Computed values

Al2InP3 [Pmm2], -1.2% isotropic strain within the (010) plane by GFN1-xTB (tight binding) => E_strained − E_unstrained 2.601 meV per atom, mean in-plane stress (negative in compression) -1.524 GPa
ordered GeSe0.75Te0.25 [Pm], -2% isotropic strain within the (001) plane by rev-vdW-DF2 => E_strained − E_unstrained 6.445 meV per atom, mean in-plane stress (negative in compression) -2.101 GPa
Se4SnTi [P3m1], +2.25% uniaxial deformation along [0001] by PBE+D3(BJ) => E_strained − E_unstrained 1.067 meV per atom, uniaxial normal stress (compression negative) 0.706 GPa
As2F12KRb [P-1], +1.6% isotropic strain within the (001) plane by r2SCAN => E_strained − E_unstrained 0.742 meV per atom, mean in-plane stress (negative in compression) 0.500 GPa